compound & symmetry & system & functional & remark & result \\
\hline
rutile SnO2 & P4_2/mnm, #136 & Na on the Sn site, 1E20 defects/cc, defect charge -3, free-carrier scattering off & HSE06 (partly with r²SCAN force constants) + T-matrix and Boltzmann transport & the same calculation in r2SCAN missed its lab check on dopants that give free carriers; the defect's scattering is probably a little low; the change in the bonds probably reaches beyond the atoms calculated & κ_lat perpendicular to c at 300 K 29.9 W/mK; κ_L ∥ c at 300 K 40.4 W/mK \\
Si-O bond-breaking step in wet etching of low-k SiCOH (modeled by the Si(CH3)3-OSiH3 cluster) by NH3 in water & - & 3 extra explicit H2O, [etchant] = 1 M, associative pathway & ωB97M-V/C-PCM//B3LYP-D4 & this method missed its lab check & free energy of the pre-reaction complex with respect to the isolated reactants at 25 °C 38.7 kJ/mol; ΔG(INT) vs. separated reactants (adduct, 25 °C) 79.7 kJ/mol; relative free energy of TS2 at 25 °C (Si-O cleavage, separated reactants taken as zero) 124.2 kJ/mol; Gibbs free energy change from the separated reactants to the product complex at 25 °C 92.4 kJ/mol \\